Calculated properties

tetragonal SrZrSb in I4/mmm, No. 139 by r2SCAN+rVV10 -> heat of formation -0.83 eV per atom
rhombohedral In7P5Te3 in R3m, No. 160 by r2SCAN+rVV10 -> donor level depth EC − ED (hydrogenic model) 7.3 meV, effective donor Bohr radius aD 74.5 Å, effective static dielectric constant seen by a point charge 13.3
TlIn3P4 in I-42m by hybrid DFT (HSE06) -> theoretical min. direct gap 0.93 eV, theoretical band-gap energy (incl. SOC) 0.89 eV
trigonal Hf13Mo3N16 in P3m1, No. 156, neutral nitrogen monovacancy, N-rich by DFT (r2SCAN) -> formation enthalpy 1.05 eV
triclinic Ca23YW7AtO48 in P-1, No. 2 by r2SCANh -> magnetic moment 0.00 μ_B/atom
monoclinic TlBa2ReO6 in P2_1/c, No. 14 by DFT (r2SCAN) -> mass density 7.63 g/cm³, decomposition energy ΔEd (compound minus competing phases) -3 meV atom⁻¹, cohesive energy 5.35 eV per atom
Cd23PtSe24 in P-1, (10-1) surface by DFT (r2SCAN) -> ionization energy 5.64 eV
B2 NaH by r2SCAN+rVV10 -> heat of formation -0.16 eV per atom [measured: NaH (rock-salt, Fm-3m): formation enthalpy -13.7 kcal/mol (298 K)]
orthorhombic CuVS3 in Pmn2_1, No. 31 by DFT (r2SCAN) -> theoretical min. direct gap 0.76 eV
NiVO3 in Cmcm by DFT (r2SCAN) -> theoretical energy gap 1.00 eV
rhombohedral TaWC2 in R3m, No. 160 by a learned potential, on a structure that the potential relaxed and DFT didn't -> MLIP-relaxed volume (no DFT relaxation) 10.73 Å³ per atom, MLIP formation energy (MLIP-relaxed structure, no DFT relaxation) -0.310 eV per atom, machine-learned force field energy above the hull of competing phases (MLFF-optimised geometry, not optimised by DFT) 153 meV atom⁻¹
CsKNa2Li12Si4O16 in I4/m by hybrid DFT (HSE06) -> theoretical min. direct gap 6.79 eV